Simulation summary

Calculations on LaCuP (space group P6_3/mmc, No. 194) with WC yield a volume of 19 Å³/atom.
With r2SCAN, we obtain for Ge3Sn (space group R3m) (remark: without LO-TO splitting) a top optical phonon of 272 cm-1.
With r2SCAN, we obtain for AuInTe2 (space group P1) (+1.6% biaxial strain in the (001) plane) a volume of 33 Å³/atom.
With PET-OMat-S (machine-learned potential), we obtain for YTiRh2 (space group P4/mmm, No. 123) a bulk modulus of 134 GPa.
With r2SCAN, we obtain for ZnO (space group P6_3mc, No. 186) (remark: without LO-TO splitting) a top optical phonon of 564 cm-1.
Calculations on HfZnNiAl (space group F-43m, No. 216) with PBEsol (remark: doubtful: two programs disagree under PBEsol) yield a phonon-limited resistivity at 300 K of 26 μΩ cm.
With r2SCAN, we obtain for Gd3Pd2Rh4In3 (space group Imm2, No. 44) a volume of 19 Å³/atom.
With PET-MAD-S 1.6 (machine-learned potential), we obtain for Y2InGaN4 (space group Amm2, No. 38) an elastic Debye temperature of 354.7 K.
Calculations on TiPdSi (space group P-6m2, No. 187) (on the lattice of ScPdSi) with vdW-DF3-opt1 yield a density of states within about 0.4 eV of the Fermi level of 0.720 states/eV per atom.
With r2SCAN, we obtain for Sc3Co2Ga (space group P4/mmm, No. 123) (-2.4% uniaxial strain along [001]) a net moment of 0.2 μB/atom.
With PBEsol, we obtain for KNaNb2O6 (space group R3m, No. 160) (remark: without LO-TO splitting) a top optical phonon of 909 cm-1.
Calculations on TiMoSi (space group Ima2, No. 46) with PBEsol yield a density of states within about 0.4 eV of the Fermi level of 0.772 states/eV per atom, a shear modulus (Hill average) of 112.1 GPa, a Young's modulus (Hill average) of 283.7 GPa, a highest zone-centre vibration of the computed cell of 472.1 cm⁻¹, an energy of mixing from Ti2Si and Mo2Si in the I4/mcm structure of -58.10 meV/atom and a Poisson's ratio (Hill average) of 0.265.
Calculations on Cd3Hg2SeTe4 (space group I-4m2, No. 119) with SG4 yield an elastic constant C44 of 18.04 GPa, a Poisson's ratio (Hill average) of 0.361, a longitudinal speed of sound in a polycrystal of 3.007 km/s, a transverse speed of sound in a polycrystal of 1.403 km/s and an elastic Debye temperature of 146.3 K.
With N12, we obtain for AgZn2Ga (space group R3m, No. 160) a volume of 16 Å³/atom.
With WC, we obtain for NaRhCl6 (space group R-3, No. 148) an elastic constant C33 of 44.80 GPa, an elastic constant C44 of 7.73 GPa, a Poisson's ratio (Hill average) of 0.354, a longitudinal speed of sound in a polycrystal of 3.328 km/s, a transverse speed of sound in a polycrystal of 1.583 km/s and an elastic Debye temperature of 187.9 K.
With HSEsol, we obtain for AlNi3Pt4 (space group I4/mmm, No. 139) a density of states within about 0.4 eV of the Fermi level of 0.315 states/eV per atom, a spin polarisation near the Fermi level of -36.29 %, a highest zone-centre vibration of the computed cell of 289.0 cm⁻¹ and a largest spin moment on one atom of 1.244 μB.